Compound  Symmetry  System  expt.  Theory  Remark  Result
Ni3Si7P10  C2  -  -  r²SCAN  -  enthalpy of formation -0.29 eV per atom
tetragonal thallium indium selenide  I4/mcm, tetragonal  temperature: 300, doping: 20  -  a constant relaxation time in r2SCAN  -  n-type Seebeck coefficient S (CRTA, n = 10²⁰ cm⁻³, T = 300 K) -70 uV/K; CRTA Seebeck coefficient α at a p-type carrier density of 10²⁰ cm⁻³ and 300 K 76 uV/K
Ti2MoGeC2  P63/mmc  -  -  r²SCAN  -  magnetic moment 0.00 Bohr magnetons per atom
Au$_2$PdO$_4$  Cmmm, orthorhombic  temperature: 300  -  Boltzmann equation in PET-OMAD, on a structure that the potential relaxed and DFT didn't  -  relative coherence contribution to the lattice thermal conductivity at 300 K (BTE, machine-learned potential) 0.0 %; 4-phonon scattering normalised by total scattering for heat-transporting modes at 300 K (phonon Boltzmann equation, MLFF) 7 %; phonon MFP at 50% of cumulative κ$_L$ at 300 K from the Boltzmann transport equation with an MLIP 97.8 nm
rhombohedral Bi2Te3  R-3m  -  electronic permittivity = 50 (along c)  r²SCAN  -  ε$_∞$ 24.24
zirconium(IV) silicate  I4$_1$/amd, tetragonal  temperature: 300, grain: 20  thermal conductivity = 0.05 W/(cm K) (zircon, ceramic)  Boltzmann equation in PET-MAD, on a structure that the potential relaxed and DFT didn't  -  average κ$_L$ at 300 K (MLIP, BTE) 23.14 W/(m·K); highest principal lattice thermal conductivity at 300 K from the Peierls–Boltzmann equation with a machine-learned force field 29.36 W/(m·K); κ$_L$ along the lowest-κ direction at 300 K (MLIP, BTE) 20.03 W/(m·K); ratio of largest to smallest principal lattice thermal conductivity at 300 K from the phonon Boltzmann equation with a machine-learnt potential 1.47; mean phonon thermal conductivity κ$_{ph}$ at 300 K for isotopically pure material (Boltzmann transport, machine-learned force field) 23.68 W/(m·K); MLIP-predicted mean relative line width of the phonon modes at 300 K from the Peierls-Boltzmann equation 0.8 %
Na$_2$ZnSe$_2$O$_6$  R-3, rhombohedral  -  -  r²SCAN  -  enthalpy of formation -1.38 eV per atom
Cu$_7$Pt  Fm-3m, cubic  -  -  r2SCAN+rVV10  -  enthalpy of formation -0.08 eV per atom
Ag$_3$Cs$_3$P$_2$  R-3m, rhombohedral  -  -  r²SCAN  -  D$_{calc}$ 5.11 g/cm^3; E$_{hull}$ (compound itself excluded from the hull) -54 meV per atom; E$_{coh}$ 2.59 eV per atom
cesium lead iodide dibromide  Imma, orthorhombic  -  -  HSE06+D3  -  magnetic moment 0.00 Bohr magnetons per atom
BeBiF$_5$  P1, triclinic  -  -  r2SCAN+rVV10  without LO-TO splitting  highest Γ-point phonon frequency 834 cm⁻¹
IrICl$_2$  Cmcm, orthorhombic  -  -  r2SCAN+rVV10  -  cell volume per atom 25.1 Å^3/atom
molybdenum boron carbide  Cmcm, orthorhombic  -  -  r²SCAN  -  rms Fermi velocity 5.08 10⁵ m/s
Pt2Si  Fm-3m  -  Pt2Si (I4/mmm): density = 16.268 g/cm³ (X-ray)  r²SCAN  -  D$_{calc}$ 15.03 g/cm^3; E$_{hull}$ (compound itself excluded from the hull) 14 meV per atom; E$_{coh}$ 6.10 eV per atom; DOS at E$_F$ 0.66 per eV per atom
Li4Sr3Ti2N6  C2/m  -  -  r²SCAN  -  D$_{calc}$ 3.80 g/cm^3; E$_{hull}$ (compound itself excluded from the hull) 57 meV per atom; E$_{coh}$ 4.42 eV per atom
PdLiH$_3$  Pm-3m, cubic  -  -  GGA-PBEsol  -  magnetic moment 0.00 Bohr magnetons per atom